DFT results

We ran PBEsol on CaH2PbO2Br2 (space group No. 8) and found that its bulk modulus B0 is 33 GPa.